We ran GFN1-xTB (tight binding) on In4P3As in Pmm2 and found that its lowest optical-branch frequency at the BZ center (negative for an imaginary mode) is 37.01 cm-1.
When Cd3Zn2S4Se in R3m (-1% uniaxial strain along [11-20]) is calculated with MACE-MPA-0 (machine-learned potential), the lowest optical-branch frequency at the BZ center (negative for an imaginary mode) is 23.93 cm-1.
We ran r²SCAN on Na2YBiTe3Se in Pm (+1% biaxial strain in the (010) plane) and found that its lowest optical-branch frequency at the BZ center (negative for an imaginary mode) is 46.43 cm-1, its mean high-frequency relative permittivity is 8.114 and its zero-frequency electronic refractive index (directional average) is 2.848.
When Cs2LiSb in F-43m is calculated with MACE-MPA-0+D3(BJ) (machine-learned potential), the lowest optical-branch frequency at the BZ center (negative for an imaginary mode) is 58.38 cm-1.
When Cu4As in I4/m (-1.2% uniaxial strain along [110]) is calculated with r²SCAN, the lowest optical-branch frequency at the BZ center (negative for an imaginary mode) is 107.9 cm-1.
We ran WC on SbGaF6 in R-3 (on the lattice of SbAlF6) and found that its lowest optical-branch frequency at the BZ center (negative for an imaginary mode) is 101.6 cm-1.
When HfTiCN in R3m (at 7.5 GPa) is calculated with PET-OMat-S (machine-learned potential), the lowest optical-branch frequency at the BZ center (negative for an imaginary mode) is 180.9 cm-1.
When Cs2TiF4Cl2 in C2/m (at 3 GPa) is calculated with HISS, the lowest optical-branch frequency at the BZ center (negative for an imaginary mode) is 45.34 cm-1.
We ran GGA-PBEsol on RbKSb2S4 in C2 (-0.8% biaxial strain in the (001) plane) and found that its lowest optical-branch frequency at the BZ center (negative for an imaginary mode) is 41.84 cm-1.
When CaSc2ZrO6 in R3 (+2.4% shear strain between [11-20] and [0001]) is calculated with GGA-PBEsol, the lowest optical-branch frequency at the BZ center (negative for an imaginary mode) is 171.4 cm-1, the mean high-frequency relative permittivity is 4.559 and the zero-frequency electronic refractive index (directional average) is 2.135.
We ran PET-OMat-S (machine-learned potential) on YLuV2O8 in I-4 (on the lattice of LuInV2O8) and found that its lowest optical-branch frequency at the BZ center (negative for an imaginary mode) is 125.9 cm-1.
We ran GGA-PBEsol on hexagonal Mn3Ge in P63/mmc (-1.2% biaxial strain in the (11-20) plane) and found that its lowest optical-branch frequency at the BZ center (negative for an imaginary mode) is 125.8 cm-1.
We ran HSE on wolframite NiWO4 (remark: not the ground state) and found that its lowest optical-branch frequency at the BZ center (negative for an imaginary mode) is 95.59 cm-1.
When KSiH3 in P21/m is calculated with DFT-LDA, the lowest optical-branch frequency at the BZ center (negative for an imaginary mode) is 76.90 cm-1.
When chalcopyrite MgSiAs2 (-1.5% biaxial strain in the (001) plane) is calculated with HSE, the lowest optical-branch frequency at the BZ center (negative for an imaginary mode) is 81.19 cm-1.
We ran r²SCAN on Cu2SiS3 in Cmc21 (+0.75% biaxial strain in the (010) plane) and found that its lowest optical-branch frequency at the BZ center (negative for an imaginary mode) is 69.57 cm-1, its mean high-frequency relative permittivity is 7.841 and its zero-frequency electronic refractive index (directional average) is 2.800.
When Pt2Ag5 in C2/m is calculated with PET-OMat-S (machine-learned potential), the lowest optical-branch frequency at the BZ center (negative for an imaginary mode) is 77.63 cm-1.
When NbCoNiAl in F-43m (at 3 GPa) is calculated with GGA-PBEsol, the lowest optical-branch frequency at the BZ center (negative for an imaginary mode) is 111.7 cm-1.
We ran r²SCAN on InGaAl4P6 in P3m1 (-1% biaxial strain in the (0001) plane) and found that its lowest optical-branch frequency at the BZ center (negative for an imaginary mode) is 48.09 cm-1, its mean high-frequency relative permittivity is 7.955 and its zero-frequency electronic refractive index (directional average) is 2.821.
We ran optB88-vdW on TaNi in P4/mmm and found that its lowest optical-branch frequency at the BZ center (negative for an imaginary mode) is 159.6 cm-1.
We ran HSE06+D3(BJ) on BaBi2O4 in C2/m and found that its lowest optical-branch frequency at the BZ center (negative for an imaginary mode) is 42.54 cm-1.
When V2TiS5Te in P3m1 is calculated with r²SCAN+D3(BJ), the lowest optical-branch frequency at the BZ center (negative for an imaginary mode) is 22.39 cm-1.
When LaSc2F3At6 in Cm (on the lattice of LaY2F3At6) is calculated with rVV10, the lowest optical-branch frequency at the BZ center (negative for an imaginary mode) is -87.10 cm-1.
When BaSrPdMg in R3m is calculated with PET-OMat-S (machine-learned potential), the lowest optical-branch frequency at the BZ center (negative for an imaginary mode) is 58.04 cm-1.
We ran DFT-LDA on In3PSb2 in P3m1 and found that its lowest optical-branch frequency at the BZ center (negative for an imaginary mode) is 31.14 cm-1.
We ran r²SCAN on Ag4S3O3 in P1 and found that its lowest optical-branch frequency at the BZ center (negative for an imaginary mode) is 79.50 cm-1.
When orthorhombic SrCuO2 (-2% biaxial strain in the (010) plane) is calculated with GGA-PBEsol, the lowest optical-branch frequency at the BZ center (negative for an imaginary mode) is 80.50 cm-1.
We ran PET-OMat-S (machine-learned potential) on Ga2AlPAs2 in P3m1 and found that its lowest optical-branch frequency at the BZ center (negative for an imaginary mode) is 53.63 cm-1, its mean κ_lat (T = 300 K) is 28.75 W/(m·K), its phonon thermal conductivity κph in the plane normal to c at 300 K is 31.62 W/(m·K), its c-axis lattice thermal conductivity at 300 K is 23.00 W/(m·K) and its lattice thermal conductivity (κxx + κyy + κzz)/3 at 300 K with one isotope per element is 29.17 W/(m·K).
When Zr4TiMoN6 in P3m1 is calculated with GGA-PBEsol, the lowest optical-branch frequency at the BZ center (negative for an imaginary mode) is 95.87 cm-1.
We ran GGA-PBEsol on rhombohedral V2O3 (-3.6% biaxial strain in the (10-10) plane) (remark: doubtful) and found that its lowest optical-branch frequency at the BZ center (negative for an imaginary mode) is 201.3 cm-1.
When RbLuTe2 in R-3m is calculated with AM05, the lowest optical-branch frequency at the BZ center (negative for an imaginary mode) is 62.82 cm-1.
We ran r²SCAN on Ba3Au2Zn2As4 in P-3m1 and found that its lowest optical-branch frequency at the BZ center (negative for an imaginary mode) is 34.53 cm-1.